Calculated properties

loss of the acetylacetonate ligand from Ir(acac)(CO)₂* to give Ir(CO)₂* + acac* on Ir(211) bearing 2.2 preadsorbed Si per nm², 1.82 nm² cell, acac: acetylacetonate by optB88-vdW//rev-vdW-DF2 (remark: the same calculation in rev-vdW-DF2 missed its lab check on clean surfaces' barriers; the saddle has no imaginary mode on a rigid slab; it binds differently on the clean surface) -> coverage-induced shift of the transition-state energy from its clean-surface value, both relative to the gas phase 1.61 eV
reaction Ru(acac)3* + O* → Ru(CH3C(O)CHC(CH2)O)(acac)2* + OH* on Ru(10-15) precovered with 5.9 O per nm², 1.69 nm² cell, acac: acetylacetonate by rev-vdW-DF2 (remark: this method missed its lab check on clean surfaces' barriers; the layer rearranges into a higher form than its reference, and a lower one may exist; the search may have missed a lower arrangement of the layer; the clean surface's cell may differ in width) -> coverage-induced shift of the transition-state energy from its clean-surface value, both relative to the gas phase 3.08 eV
the reaction MoCl5* → MoCl4* + Cl* on Mo(110) precovered with 14.3 Al per nm², 1.12 nm² cell by RPBE//rev-vdW-DF2 (remark: the clean surface's value is doubtful; the top lies below the separated reactants or products) -> coverage-induced shift of the transition-state energy from its clean-surface value, both relative to the gas phase 1.57 eV
N₂H₄(ads) → NH₂NH(ads) + H(ads) on MeCp-covered Rh(211) (1.7 MeCp/nm²), simulation cell of 1.78 nm² in the surface plane by r2SCAN+rVV10//rev-vdW-DF2 (remark: the same calculation in rev-vdW-DF2 missed its lab check on clean surfaces' barriers; the layer has a lower arrangement that the search missed; the slab's lower magnetic state isn't used; the clean surface's cell may differ in width) -> coverage-induced shift of the transition-state energy from its clean-surface value, both relative to the gas phase 0.23 eV